Calculations on an O atom (bonded to 1 Ga and 2 Zn; 3.58 Å from the defect) at interstitial H (charge +1; as a hydroxyl; nearest metals Zn at 2.3 Å, Zn at 2.5 Å, In at 2.5 Å, In at 2.6 Å and In at 2.8 Å) in amorphous InGaZnO4 with r2SCAN (remark: not checked against measurements; a learned potential made the glass; without the cell's charged background, about 0.2 eV higher per unit of positive charge; with the core hole its sign may differ) yield an initial-state O 1s binding-energy shift (relative to its element's mean in the defect-free film) of -0.52 eV and an initial-state O 1s binding-energy shift (relative to the same atom without the defect) of 0.07 eV.

Calculations on SiH2CH3* → SiHCH3* + H* on the Si-terminated NiSi2(111) surface with rev-vdW-DF2 (remark: not checked against measurements) yield a reaction energy (each species adsorbed separately) of 0.07 eV.

With r2SCAN+rVV10, we obtain for the reaction Al(Me2amd)* + F* + H(Me2amd)(g) → Al(Me2amd)2* + HF(g) (Me2amd = N,N'-dimethylacetamidinate) at a top Al atom (originally bonded to 5 F) on α-AlF3 (11-20) surface (1.39 nm² surface cell) (remark: not checked against measurements) a reaction energy of the ligand's uptake of -0.41 eV.

Calculations on V_O near the a-Al2O3/β-Ga2O3(-201) interface (6.0 Å into the β-Ga2O3 from interface 1, total charge 0, reaction: the O vacancy + H2 → 2 H on its cations) with HISS (remark: one path at one site in one model; the H2 is bound to the site; the start is hardly a minimum; not checked against measurements) yield an energy of the initial state relative to the neutral site alone and H2 in the gas of 2.76 eV.

With B2GP-PLYP-D3(BJ)//ωB97X-D3(BJ), we obtain for gaseous SiMe3Br (name: bromotrimethylsilane) (remark: not checked against measurements) a vertical ionization energy of 10.09 eV and an adiabatic ionization energy of 9.69 eV.

Calculations on an isolated pair of neutral Be and Ru atoms (lowest electronic state found, head-on collision, by centre-of-mass energy) with scalar-relativistic ωB97M-V (remark: not checked against measurements) yield a distance of closest approach (at 1000 eV) of 0.3546 Å and a distance of closest approach (at 3000 eV) of 0.2157 Å.

Calculations on an isolated neutral Mn–Mn atom pair (lowest state identified, atoms colliding head-on, vs. initial relative kinetic energy) with scalar-relativistic MP2 (remark: not checked against measurements; far from CCSD(T), as second order isn't enough) yield a distance of closest approach (at 10 eV) of 1.160 Å and a distance of closest approach (at 30 eV) of 1.060 Å.

With rev-vdW-DF2, we obtain for *MoO(NH3)Cl4 → *MoOCl4 + *NH3 on β-Mo2N(001) (Mo/N-terminated) (remark: this method puts whole depositions too far uphill; the program warned about an electronic state) a reaction energy (each species adsorbed separately) of -1.54 eV.